Relaxed structures from a DFT study of Cu on Al's site at the P core of the 30° Shockley partial in AlP (F-43m)

They can include metastable forms and reference structures, such as a clean host or a free molecule. Learned potentials proposed many of the starting structures, and made any amorphous part.

The defect in the dipole's cell (Al287CuP288, charge -2), relaxed in r2SCAN:
576
Lattice="20.7067 -18.9869 0.9243 19.6401 18.9869 -0.847 0 0 15.4947" pbc="T T T"
P 12.065 9.08 -0.363
Al 27.742 9.879 -0.306
P 16.6 5.922 -0.2
P 23.321 5.913 -0.172
Al 18.84 6.704 -0.169
Al 25.551 6.703 -0.227
P 18.816 9.073 -0.182
P 25.52 9.068 -0.229
Al 14.316 9.863 -0.247
Al 21.054 9.862 -0.178
P 14.346 12.24 -0.223
Al 23.291 13.028 -0.171
Al 23.388 3.544 -0.117
Al 16.659 3.554 -0.134
P 21.057 12.229 -0.143
Al 16.597 13.029 -0.149
P 16.663 15.401 -0.062
P 23.315 15.386 -0.099
Al 14.687 0.401 0.031
Al 21.277 0.384 0.026
Al 18.918 16.208 -0.04
P 12.539 -0.44 0.117
Al 25.947 -2.761 0.216
Al 12.531 -2.809 0.268
P 28.295 -6.707 0.37
Al 10.354 -6.066 0.443
P 30.561 -3.473 0.36
Al 30.54 -5.87 0.458
P 10.384 -3.753 0.455
P 8.099 -6.76 0.573
Al 5.884 -2.736 0.682
Al 32.833 -2.722 0.793
P 5.98 -0.409 0.879
Al 3.845 0.393 0.922
P 39.811 -0.405 1.029
Al 37.596 0.393 1.09
P 33.003 -0.366 1.178
P 4.108 2.765 1.168
Al 6.416 3.477 1.31
P 6.422 5.891 1.331
Al 33.316 3.614 1.415
P 33.353 5.977 1.454
Al 8.671 6.671 1.508
P 9.191 -0.539 1.625
P 11.022 2.709 1.619
P 31.087 2.92 1.569
P 13.215 5.917 1.648
Al 28.885 6.762 1.597
P 28.869 9.119 1.614
Al 10.938 9.895 1.553
Al 13.245 3.538 1.722
P 26.674 5.925 1.704
Al 15.457 6.703 1.724
P 15.45 9.078 1.701
Al 24.406 9.865 1.716
P 24.402 12.228 1.747
P 29.004 -0.42 1.847
P 17.795 2.76 1.825
P 24.511 2.756 1.825
Al 20.029 3.545 1.835
Al 26.733 3.553 1.758
P 19.966 5.915 1.775
Al 22.201 6.703 1.765
P 22.173 9.071 1.755
Al 17.694 9.865 1.753
P 17.712 12.237 1.788
Al 19.955 13.034 1.804
Al 24.645 0.387 1.934
P 20.01 15.403 1.888
Al 22.256 16.216 1.866
P 15.718 -0.397 2.026
P 22.422 -0.408 1.966
Al 11.301 0.351 1.957
Al 17.935 0.393 1.98
P 18.096 -16.217 2.128
Al 20.337 -15.425 2.094
P 20.326 -3.561 2.102
Al 15.838 -2.765 2.13
Al 22.56 -2.775 2.105
P 20.396 -13.047 2.168
Al 22.644 -12.267 2.181
Al 15.941 -12.237 2.224
P 15.942 -9.869 2.248
P 22.658 -9.887 2.203
Al 18.175 -9.087 2.204
Al 24.905 -9.103 2.247
P 18.151 -6.716 2.187
P 24.893 -6.725 2.216
Al 20.385 -5.932 2.171
P 13.625 -3.567 2.226
P 27.095 -3.559 2.19
Al 29.336 -2.734 2.228
Al 31.063 0.644 2.17
Al 13.667 -5.935 2.265
Al 27.138 -5.931 2.284
Al 9.203 -2.813 2.282
P 29.408 -9.915 2.382
Al 11.467 -9.103 2.375
P 11.451 -6.745 2.405
P 31.668 -6.697 2.425
Al 6.983 -5.942 2.517
Al 33.929 -5.938 2.628
P 6.992 -3.598 2.571
Cu 7.291 0.4 2.617
P 33.984 -3.564 2.713
Al 36.256 -2.781 2.805
P 2.764 -0.403 2.872
Al 0.563 0.397 2.925
P 36.466 -0.413 3.003
Al 34.247 0.364 3.101
P 7.563 2.652 3.192
P 34.393 2.757 3.317
Al 32.24 6.748 3.411
Al 9.758 3.455 3.473
Al 30.033 3.679 3.541
P 9.829 5.865 3.466
P 29.993 6.029 3.528
P 12.07 9.086 3.511
Al 12.058 6.694 3.562
Al 25.555 6.715 3.644
P 25.527 9.082 3.642
Al 14.317 9.871 3.627
Al 27.752 9.894 3.562
P 14.401 2.755 3.696
P 27.854 2.758 3.686
Al 16.645 3.54 3.743
P 16.594 5.913 3.675
P 23.326 5.918 3.699
Al 18.835 6.701 3.706
P 18.818 9.073 3.691
Al 21.058 9.867 3.695
P 14.341 12.249 3.653
P 21.071 12.238 3.73
Al 16.592 13.032 3.726
Al 23.308 13.045 3.697
Al 27.964 0.371 3.819
P 21.162 2.756 3.779
Al 23.388 3.548 3.754
P 16.648 15.404 3.819
P 23.371 15.411 3.773
Al 18.901 16.207 3.834
P 19.084 -0.405 3.909
P 25.74 -0.407 3.901
Al 14.515 0.393 3.926
Al 21.3 0.388 3.891
P 21.442 -16.213 4.023
Al 23.707 -15.438 4.033
Al 19.198 -2.773 4.03
P 12.267 -0.405 4.035
Al 16.979 -15.426 4.078
P 23.76 -13.052 4.117
P 17.042 -13.046 4.147
Al 19.279 -12.257 4.111
P 19.291 -9.88 4.138
Al 21.532 -9.096 4.136
P 21.512 -6.721 4.115
Al 17.029 -5.932 4.125
Al 23.755 -5.938 4.139
P 16.975 -3.563 4.061
P 23.698 -3.566 4.064
Al 12.471 -2.765 4.146
Al 25.938 -2.768 4.096
Al 26.018 -12.273 4.177
P 26.037 -9.884 4.195
Al 14.826 -9.089 4.196
P 14.804 -6.724 4.185
P 28.299 -6.7 4.243
P 30.574 -3.46 4.229
P 12.602 -9.884 4.281
Al 28.287 -9.093 4.294
Al 10.297 -5.896 4.32
Al 30.545 -5.863 4.329
P 10.241 -3.5 4.322
P 8.092 -6.734 4.438
Al 5.966 -2.707 4.552
P 6.253 -0.373 4.586
Al 32.868 -2.75 4.655
Al 4.033 0.372 4.769
Al 31.126 0.644 4.762
P 39.752 -0.405 4.909
Al 37.541 0.396 4.977
P 4.14 2.762 5.031
Al 6.426 3.535 5.046
P 33.193 -0.427 5.071
P 6.43 5.924 5.201
Al 33.339 3.62 5.28
P 33.361 5.982 5.33
Al 8.684 6.683 5.361
Al 10.941 9.9 5.424
P 10.978 2.689 5.502
P 31.129 2.901 5.455
P 13.202 5.899 5.525
Al 28.88 6.77 5.478
P 28.867 9.125 5.487
Al 13.226 3.515 5.604
Al 26.724 3.556 5.609
P 19.968 5.914 5.648
P 26.67 5.928 5.574
Al 15.449 6.694 5.598
Al 22.202 6.701 5.637
P 15.446 9.071 5.572
P 22.172 9.069 5.628
Al 17.692 9.861 5.625
Al 24.405 9.859 5.589
P 24.395 12.222 5.624
P 17.8 2.759 5.694
P 24.503 2.757 5.695
Al 20.033 3.545 5.707
P 17.713 12.234 5.658
Al 19.956 13.033 5.672
Al 22.255 16.221 5.714
P 15.733 -0.405 5.832
P 22.401 -0.41 5.849
P 29.182 -0.356 5.752
Al 17.946 0.392 5.82
Al 24.617 0.387 5.818
P 20.012 15.404 5.751
P 18.081 -16.215 6.002
Al 20.325 -15.422 5.964
P 20.392 -13.045 6.041
Al 22.639 -12.258 6.048
Al 20.384 -5.933 6.047
P 20.323 -3.563 5.982
Al 15.842 -2.772 5.984
Al 22.556 -2.777 5.982
Al 11.21 0.377 6.049
Al 15.947 -12.234 6.098
P 15.944 -9.866 6.127
P 22.659 -9.879 6.076
Al 18.177 -9.086 6.08
Al 24.907 -9.095 6.12
P 18.15 -6.715 6.065
P 24.901 -6.715 6.09
Al 13.673 -5.945 6.121
P 13.629 -3.579 6.054
P 27.119 -3.538 6.061
Al 29.366 -2.698 6.1
Al 11.467 -9.106 6.214
P 11.452 -6.748 6.204
Al 27.148 -5.916 6.156
P 29.412 -9.907 6.254
P 31.667 -6.694 6.299
Al 6.98 -5.974 6.398
Al 9.188 -2.88 6.39
Al 33.926 -5.934 6.511
P 6.972 -3.625 6.473
P 33.973 -3.561 6.61
Al 36.244 -2.774 6.69
P 2.773 -0.391 6.668
Al 7.07 0.388 6.661
Al 0.565 0.401 6.754
P 36.429 -0.403 6.916
Al 34.21 0.414 7.037
P 7.496 2.737 7.049
P 9.185 -0.576 7.078
P 34.397 2.786 7.203
P 9.808 5.863 7.339
Al 32.234 6.758 7.281
Al 9.782 3.462 7.363
Al 30.01 3.636 7.391
P 29.999 5.998 7.392
Al 12.052 6.688 7.435
P 12.065 9.08 7.384
Al 27.743 9.875 7.439
P 27.824 2.78 7.55
P 16.599 5.922 7.548
Al 25.552 6.702 7.52
P 25.52 9.069 7.517
Al 14.317 9.863 7.5
P 14.346 12.24 7.524
Al 27.985 0.415 7.636
P 14.427 2.757 7.566
Al 23.388 3.544 7.63
Al 16.66 3.553 7.613
P 23.321 5.913 7.575
Al 18.84 6.704 7.579
P 18.817 9.074 7.565
Al 21.055 9.863 7.569
P 21.058 12.232 7.604
Al 16.597 13.029 7.597
Al 23.292 13.026 7.571
P 23.311 15.392 7.646
P 25.766 -0.399 7.748
P 21.16 2.753 7.656
P 16.662 15.401 7.685
Al 18.916 16.208 7.704
P 19.05 -0.402 7.789
Al 14.68 0.4 7.779
Al 21.277 0.384 7.772
P 21.444 -16.21 7.887
Al 23.706 -15.427 7.88
P 16.958 -3.557 7.936
P 23.706 -3.561 7.935
Al 19.186 -2.77 7.904
P 12.52 -0.444 7.861
Al 16.986 -15.419 7.959
P 17.045 -13.042 8.023
P 23.758 -13.047 7.984
Al 19.281 -12.255 7.986
Al 26.013 -12.269 8.047
P 19.295 -9.879 8.013
Al 21.535 -9.095 8.011
P 21.517 -6.72 7.989
Al 17.019 -5.928 8
Al 23.759 -5.934 8.012
Al 12.547 -2.816 8.012
Al 25.948 -2.761 7.963
P 26.035 -9.883 8.07
Al 14.816 -9.085 8.07
P 14.789 -6.716 8.061
P 28.295 -6.704 8.118
P 30.561 -3.472 8.108
P 12.582 -9.861 8.153
Al 28.286 -9.095 8.168
Al 10.357 -6.072 8.189
Al 30.541 -5.868 8.205
P 10.39 -3.75 8.189
P 8.1 -6.761 8.314
Al 5.89 -2.785 8.422
Al 32.833 -2.722 8.54
P 5.938 -0.408 8.571
Al 3.779 0.417 8.668
P 39.808 -0.404 8.775
Al 37.592 0.394 8.837
P 33.002 -0.365 8.924
P 4.089 2.779 8.912
Al 6.372 3.538 8.972
P 6.419 5.92 9.079
Al 33.316 3.614 9.162
P 33.353 5.977 9.2
Al 8.679 6.677 9.246
P 31.087 2.92 9.316
Al 28.885 6.761 9.344
Al 10.94 9.895 9.299
P 9.245 -0.593 9.353
P 11.024 2.712 9.358
P 13.212 5.915 9.395
P 15.448 9.077 9.449
P 28.87 9.117 9.36
Al 13.259 3.54 9.469
Al 26.733 3.552 9.505
P 19.966 5.914 9.523
P 26.674 5.925 9.451
Al 15.458 6.702 9.472
Al 22.201 6.703 9.512
P 22.172 9.071 9.502
Al 17.693 9.864 9.501
Al 24.406 9.861 9.463
P 17.711 12.237 9.536
P 24.399 12.226 9.493
P 29.003 -0.419 9.595
P 17.795 2.759 9.571
P 24.511 2.756 9.572
Al 20.03 3.545 9.582
Al 19.954 13.031 9.552
P 20.005 15.402 9.635
Al 22.248 16.209 9.613
P 22.422 -0.408 9.712
Al 11.35 0.379 9.722
Al 17.936 0.393 9.725
Al 24.646 0.387 9.681
Al 20.334 -15.422 9.837
P 20.326 -3.561 9.849
P 15.717 -0.399 9.77
P 18.094 -16.216 9.876
P 20.394 -13.046 9.916
Al 22.639 -12.263 9.924
P 18.151 -6.716 9.933
Al 20.386 -5.932 9.918
P 27.095 -3.558 9.938
Al 15.845 -2.768 9.876
Al 22.561 -2.775 9.852
Al 31.063 0.644 9.917
Al 15.941 -12.238 9.971
P 15.942 -9.869 9.995
P 22.656 -9.884 9.952
Al 18.175 -9.087 9.951
Al 24.902 -9.098 9.996
P 24.892 -6.722 9.965
Al 13.672 -5.941 10.012
Al 27.138 -5.93 10.032
P 13.63 -3.572 9.972
Al 9.223 -2.895 10.046
Al 29.336 -2.733 9.975
P 29.408 -9.913 10.13
Al 11.469 -9.107 10.121
P 11.454 -6.748 10.15
P 31.668 -6.698 10.172
Al 6.986 -5.973 10.263
P 6.997 -3.614 10.315
Al 33.928 -5.938 10.375
Al 7.235 0.389 10.383
P 33.983 -3.565 10.46
Al 36.254 -2.781 10.553
P 2.751 -0.405 10.624
P 36.462 -0.413 10.75
Al 0.543 0.399 10.675
Al 34.244 0.365 10.849
P 7.541 2.716 10.906
P 34.392 2.757 11.065
Al 9.821 3.45 11.238
P 9.816 5.852 11.214
Al 32.24 6.746 11.157
Al 30.033 3.679 11.289
P 29.993 6.029 11.276
Al 12.058 6.685 11.312
P 12.065 9.077 11.259
Al 27.753 9.888 11.311
P 14.403 2.752 11.445
P 27.854 2.758 11.433
P 16.593 5.913 11.423
P 23.326 5.917 11.447
Al 25.555 6.713 11.391
P 18.818 9.072 11.439
P 25.527 9.081 11.39
Al 14.314 9.866 11.375
Al 21.057 9.866 11.444
P 14.338 12.245 11.4
Al 23.308 13.036 11.449
P 21.163 2.755 11.527
Al 16.649 3.54 11.491
Al 23.388 3.548 11.501
Al 18.835 6.701 11.454
P 21.07 12.237 11.477
Al 16.589 13.029 11.474
P 23.362 15.407 11.521
P 25.739 -0.407 11.648
Al 21.301 0.387 11.637
Al 27.963 0.371 11.566
P 16.644 15.402 11.565
Al 18.896 16.205 11.584
P 19.086 -0.405 11.654
Al 14.528 0.39 11.676
P 21.435 -16.212 11.771
Al 16.977 -15.425 11.826
Al 23.692 -15.425 11.785
P 16.976 -3.564 11.809
P 23.698 -3.565 11.812
Al 19.199 -2.773 11.778
Al 25.938 -2.768 11.844
P 12.276 -0.409 11.788
P 17.041 -13.046 11.894
P 23.754 -13.047 11.866
Al 19.277 -12.256 11.86
Al 26.008 -12.267 11.933
P 19.29 -9.88 11.887
P 26.035 -9.883 11.944
Al 14.827 -9.091 11.943
Al 21.53 -9.095 11.885
P 14.805 -6.725 11.933
P 21.511 -6.721 11.864
Al 17.03 -5.933 11.872
Al 23.754 -5.937 11.889
Al 12.483 -2.774 11.894
P 12.602 -9.886 12.028
Al 28.286 -9.094 12.045
P 28.298 -6.702 11.991
P 30.573 -3.462 11.977
Al 10.306 -5.914 12.073
Al 30.545 -5.864 12.077
P 10.255 -3.515 12.083
P 8.095 -6.739 12.189
Al 5.968 -2.783 12.305
Al 32.868 -2.75 12.403
P 6.237 -0.416 12.401
Al 3.975 0.381 12.531
Al 31.125 0.644 12.509
P 39.743 -0.407 12.658
Al 37.534 0.396 12.725
P 33.192 -0.427 12.819
P 4.124 2.758 12.781
Al 6.396 3.523 12.86
P 6.428 5.91 12.943
Al 33.339 3.62 13.028
P 33.36 5.982 13.078
Al 8.684 6.674 13.122
P 31.129 2.901 13.203
Al 28.88 6.77 13.227
P 28.867 9.124 13.237
Al 10.939 9.895 13.173
P 10.981 2.681 13.262
P 13.201 5.897 13.274
P 26.67 5.928 13.321
Al 15.449 6.693 13.346
P 15.444 9.069 13.32
Al 24.405 9.858 13.338
P 17.801 2.759 13.442
P 24.503 2.757 13.442
Al 13.233 3.514 13.356
Al 26.724 3.556 13.357
P 19.968 5.914 13.395
Al 22.202 6.701 13.384
P 22.172 9.069 13.376
Al 17.691 9.86 13.373
P 17.712 12.232 13.405
P 24.396 12.22 13.374
Al 19.955 13.03 13.422
P 29.182 -0.356 13.5
Al 20.034 3.545 13.454
P 20.01 15.401 13.497
Al 22.253 16.215 13.477
P 15.742 -0.405 13.58
P 22.401 -0.41 13.597
Al 17.952 0.392 13.567
Al 24.617 0.387 13.566
P 18.079 -16.215 13.75
Al 20.322 -15.421 13.718
P 20.322 -3.562 13.73
Al 15.842 -2.773 13.734
Al 22.556 -2.776 13.73
P 20.39 -13.044 13.79
Al 22.636 -12.257 13.804
Al 15.946 -12.234 13.846
P 22.657 -9.879 13.825
Al 18.176 -9.085 13.829
P 18.149 -6.715 13.814
P 24.9 -6.716 13.838
Al 20.384 -5.933 13.796
P 13.63 -3.579 13.808
P 27.119 -3.539 13.809
Al 29.366 -2.698 13.848
Al 11.213 0.359 13.814
P 15.943 -9.866 13.875
Al 24.906 -9.096 13.872
Al 13.674 -5.945 13.87
Al 27.147 -5.917 13.905
P 29.409 -9.916 14.002
Al 11.468 -9.11 13.963
P 11.456 -6.755 13.957
P 31.666 -6.698 14.046
Al 6.983 -5.977 14.152
P 6.978 -3.63 14.234
Al 9.196 -2.875 14.153
Al 33.925 -5.937 14.259
P 33.972 -3.563 14.357
Al 36.243 -2.775 14.438
P 2.767 -0.4 14.426
Al 0.562 0.399 14.501
Al 7.104 0.385 14.518
P 36.427 -0.405 14.665
P 9.219 -0.586 14.835
Al 34.21 0.414 14.785
P 7.502 2.735 14.811
P 34.397 2.786 14.951
Al 32.234 6.758 15.03
Al 9.787 3.457 15.136
Al 30.01 3.636 15.139
P 9.808 5.86 15.092
P 29.999 5.998 15.14
Al 12.05 6.687 15.188
P 14.428 2.759 15.316
P 27.824 2.78 15.297
Al 27.985 0.415 15.384
P 21.16 2.753 15.404
P 19.051 -0.401 15.538
P 25.765 -0.399 15.495
P 21.445 -16.213 15.635
Al 16.986 -15.419 15.708
Al 23.709 -15.434 15.66
P 23.759 -13.052 15.731
Al 19.281 -12.255 15.737
P 21.517 -6.72 15.737
Al 17.018 -5.927 15.748
P 16.957 -3.556 15.686
P 23.706 -3.561 15.682
Al 19.185 -2.769 15.653
P 17.045 -13.042 15.771
Al 26.018 -12.285 15.811
P 19.294 -9.879 15.761
P 26.036 -9.894 15.815
Al 14.815 -9.083 15.819
Al 21.534 -9.095 15.76
P 14.788 -6.714 15.811
Al 23.758 -5.934 15.76
P 12.582 -9.862 15.903
Al 28.285 -9.1 15.918
